We ran DFT-r2SCAN on Ce11Ni4In9 in Cmmm and found that its average volume per atom is 25.8 Å³ per atom.
We ran DFT-HSE06 on CuMgInTe3 in Cm and found that its computed smallest direct band-gap energy Eg,dir is 1.42 eV and its computed electronic band gap Eg with SOC included is 1.23 eV.
We ran r2SCAN+DMFT at 600 K with a fixed double counting on FeSiB in C2/m (double counting: fixed, kelvin: 600) and found that its magnetic-ion character at the poorer band edge in DMFT, set to 0 if gapless or if a wide band determines the gap is 0.00 %.
We ran r2SCAN, against HSE06's band edges on Zr on the Ti site (Zr_Ti) in β-Al2TiO5 in Cmcm and found that its donor transition level below the conduction band minimum is 4.22 eV and its depth of the defect's deepest level from the nearer band edge is 0.53 eV.
We ran DFT-r2SCAN on ZrNiAu in Pnma and found that its D_calc is 11.61 g/cm³, its energy relative to competing phases is 63 meV/atom, its energy of cohesion is 5.06 eV per atom and its density of states at the Fermi level is 0.57 per eV per atom.
When a neutral vacant Ag site (Vac_Ag) in AgIn3As2Se2 in Fmm2 is calculated with r2SCAN+rVV10, the M_tot(with vacancy) − M_tot(pristine) is 0.00 μB.
We ran the study of a defect (r2SCAN, against HSE06's band edges) on Cr on the Al site (Cr_Al) in chalcopyrite CuAlTe2 and found that its energy of formation of the defect with the Fermi energy at the gap centre, in the growth limit that favours it is 0.75 eV.
We ran r2SCAN+rVV10 on ZnIn2GeN4 in Pc and found that its magnetic moment is 0.00 Bohr magnetons per atom.
We ran r2SCANh on Mg15HgGa8P8N32 in P1 and found that its magnetic moment is 0.00 Bohr magnetons per atom.
We ran DFT-r2SCAN on a (310)-oriented Sc4ZrN5 surface in I4/m (remark: on (310), nearest to N and Sc) and found that its DFT-r2SCAN reaction barrier for NH3 dissociation from the adsorbed molecular precursor is 0.65 eV, its r²SCAN transition state energy for dissociative chemisorption of NH3 is -0.096 eV and its E_ads(dissociated NH3, adjacent fragments, r2SCAN) is -0.35 eV.
We ran r2SCAN+rVV10 on CdSn2Te in I-42d and found that its computed energy gap is 0.00 eV.
When Sr2Cu2CoO2S2 in I4/mmm is calculated with DFT-HSE06, the computed smallest direct band-gap energy Eg,dir is 2.64 eV.
We ran r2SCAN+D4 on the (011) surface of VSCl in Pmmn and found that its specific surface energy is 0.38 J/m2.
We ran DFT-r2SCAN on LiTlSe in P4/nmm and found that its average volume per atom is 24.4 Å³ per atom.
We ran DFT-r2SCAN on Cs2PtC2 in P-3m1 and found that its formation enthalpy is -0.18 eV per atom.
We ran DFT-HSE06 on Mg2Ga2S5 in P-3m1 and found that its computed energy gap is 2.37 eV.
When K2CuTaO4 in P4/mmm is calculated with DFT-r2SCAN, the D_calc is 5.32 g/cm³, the energy relative to competing phases is 6 meV/atom and the energy of cohesion is 5.35 eV per atom.
When Mg3Hg2Se5 in C2 is calculated with DFT-HSE06, the computed energy gap is 1.99 eV.
We ran DFT-r2SCAN on Ti4N3 in C2/m and found that its magnetic moment is 0.00 Bohr magnetons per atom.
When a (0001)-oriented Sc2AlB6 surface in P6/mmm is calculated with DFT-r2SCAN, the WF is 4.56 eV.
We ran r2SCAN+rVV10 on Zn3In2Se6 in P3m1 and found that its average volume per atom is 24.6 Å³ per atom.
We ran r2SCAN+rVV10 on a (111)-oriented HoY3O6 surface in Ia-3 (remark: 4f levels left out) and found that its ionization potential (semilocal DFT) is 6.25 eV and its EA (semi-local DFT) is 1.73 eV.
We ran DFT-r2SCAN on a neutral vacant O site (Vac_O) in Zn2HfO4 in C2/m (μ_O at the O-rich limit) and found that its E_form is 4.65 eV.
We ran DFT-r2SCAN on the P interstitial (P_i) in Y5Zr3N8 in R-3m (remark: with one N atom pushed out of its site) and found that its binding energy of a single interstitial P atom is -3.91 eV and its volume change on inserting one P atom is 24.3 Å3.
When Al(IO3)3 in P63 is calculated with DFT-HSE06, the computed smallest direct band-gap energy Eg,dir is 5.04 eV and the computed electronic band gap Eg with SOC included is 4.85 eV.
We ran r2SCAN+rVV10 on Ag2ZnSiSeS3 in Cm and found that its magnetic moment is 0.00 Bohr magnetons per atom.
When CuPtAsS2 in Cmc21 is calculated with DFT-r2SCAN, the D_calc is 7.55 g/cm³, the energy relative to competing phases is -46 meV/atom, the energy of cohesion is 4.15 eV per atom and the density of states at the Fermi level is 0.04 per eV per atom. Measurements on CuPtAsS2 (daomanite, Ama2) find a density of 7.57 g/cm³.
We ran G0W0 with spin-orbit coupling on Tl2MgSe2 in R-3m and found that its computed energy gap is 0.94 eV.
We ran DFT-PBEsol on a (01-11)-oriented TiV3C2As2 surface in P3m1 and found that its specific surface energy is 2.08 J/m2.
When TaRh7 in Fm-3m is calculated with DFT-r2SCAN, the magnetic moment is 0.00 Bohr magnetons per atom.
When MoAl2 in C2/c is calculated with DFT-r2SCAN, the D_calc is 5.51 g/cm³, the energy of cohesion is 4.51 eV per atom and the density of states at the Fermi level is 0.524 per eV per atom.
We ran DFT-r2SCAN on TaW4 in R-3m and found that its bulk elastic modulus is 298 GPa.